wurtzite AlN (P63mc, no. 186), Zr_Al–Va_N, charge 0, spin 1, about Cs symmetry, nucleus: N with 4 Al at 1.88 to 1.92 Å, 3.64 Å from the atom with the most spin, mean of 2 alike; PBEsol on HSE06 geometries; a_iso(¹⁴N): 7.78 MHz; ¹⁴N dipolar HFCC A_dip (A∥ = A_iso + 2A_dip): 1.04 MHz; ¹⁴N quadrupole coupling constant e²qQ/h: 0.19 MHz; site spin magnetisation (Voronoi-cell integration): 0.047 electrons